Calculated properties

2×1-reconstructed Si(001) with rebonded SB steps, otherwise H-terminated, reaction GeH3Cl(g) → GeH3* + Cl* (dissociative adsorption) at two neighbouring rebonded atoms at a step's foot (bare Si and bare Si), 4.73 nm² cell | r²SCAN+rVV10 | length of the new Ge-Si bond in the product 2.38 Å | length of the new Cl-Si bond in the product 2.09 Å